First-principles data

Task: estimate the WC result for an Ag-for-Ta substitution in orthorhombic TaB (No. 63) (1 in 14) (remark: doubtful: it includes the strain energy of another functional's geometry).
Answer: ΔE_sub 4.32 eV

Task: estimate the GAM result for Ce2TeSeCl2 (P4mm) (remark: doubtful: it includes the strain energy of another functional's geometry).
Answer: enthalpy of mixing ΔH_mix from the P4/nmm end members CeTeCl and CeSeCl 20.56 meV per atom